{"compound": "cubic quadruple perovskite Mn7CdO12", "system": "neutral vacancy on the O sublattice", "method": "r2SCAN", "change of the net moment by a vacancy [μB]": 2}
{"compound": "rhombohedral Zn2SiO4", "space_group": "R-3, rhombohedral", "system": "neutral vacancy on the O sublattice", "method": "r2SCAN", "change of the net moment by a vacancy [μB]": 0.00}
{"compound": "rhombohedral ordered In0.5Al0.5O", "space_group": "R-3m, rhombohedral", "system": "neutral vacancy on the O sublattice", "method": "r2SCAN", "change of the net moment by a vacancy [μB]": 0.00}
{"compound": "tetragonal Be2Dy2GeO7", "space_group": "P-421m, tetragonal", "system": "neutral vacancy on the O sublattice", "method": "r2SCAN", "remark": "4f moments left out", "change of the net moment by a vacancy [μB]": 0.00}
{"compound": "L10 PdFe", "system": "neutral vacancy on the Pd sublattice", "method": "r2SCAN", "change of the net moment by a vacancy [μB]": -0.28}
{"compound": "orthorhombic Ti2ZrN", "space_group": "Cmmm, orthorhombic", "system": "neutral vacancy on the N sublattice", "method": "r2SCAN", "change of the net moment by a vacancy [μB]": 0.00}
{"compound": "InSe", "space_group": "I4/mmm", "system": "neutral In vacancy", "method": "r2SCAN", "change of the net moment by a vacancy [μB]": 0.00}
{"compound": "monoclinic ScBiO4", "space_group": "P2/c, monoclinic", "system": "neutral vacancy on the Sc sublattice", "method": "r2SCAN", "change of the net moment by a vacancy [μB]": 1}
{"compound": "monoclinic V2ZrSe4", "space_group": "C2/m, monoclinic", "system": "neutral vacancy on the Se sublattice", "method": "r2SCAN+rVV10", "change of the net moment by a vacancy [μB]": 1.12}
{"compound": "CsCl-type IrY", "system": "neutral vacancy on the Y sublattice", "method": "r2SCAN", "change of the net moment by a vacancy [μB]": 0.00}
{"compound": "Mg3Al14O24", "space_group": "Cm", "system": "neutral O vacancy", "method": "HSE06", "change of the net moment by a vacancy [μB]": 0.00}
{"compound": "orthorhombic Bi3Sr5O", "space_group": "Pnma, orthorhombic", "system": "neutral vacancy on the Sr sublattice", "method": "r2SCAN", "change of the net moment by a vacancy [μB]": 0.00}